According to sX-LDA, a Pt-on-Li substitution in ferroelectric LiNbO₃ (site fraction 1/14) has a calculated gap between filled and empty levels of 1.340 eV, a net spin moment of the cell of 1 μB and a largest spin moment on one atom of 0.834 μB.
At the DFT-LDA level, a Cu-on-Cd substitution (site 4 of 4) in rhombohedral Cd₆SeTe₅ (space group R3) (site fraction 1/12) (remark: doubtful) shows a net spin moment of the cell of 0.002 μB and a largest spin moment on one atom of 0.000 μB.
According to DFT-LDA, tetragonal Nb₄N₃ has a density of states within about 0.4 eV of the Fermi level of 0.407 states/eV per atom.
At the WC level, a two-dimensional structure of W₂Mo₃S₂Se₈ shows an electron affinity of 3.95 eV.
At the CAM-B3LYP level, monoclinic InAl₄AsPSb₃ (space group Cm) shows a calculated band gap of 4.46 eV.
At the HISS level, the orthorhombic Cu₂GeS₃ (010) surface (space group Cmc2₁) (9.6 Å thick film) shows an ionization potential of 6.09 eV.
According to rVV10, a vanadium-on-Cr substitution in monoclinic CrO₂F₂ (space group P2₁/c) (site fraction 1/8) (remark: doubtful: this method may have relaxed the cell to another structure than the given one) has a substitution energy of -0.32 eV.
According to DFT (PBEsol), a Ge-on-Ga substitution in trigonal Ta₁₀Ga₆C (tantalum gallium carbide) (space group P-31m) (site fraction 1/12) has a substitution energy of -0.52 eV.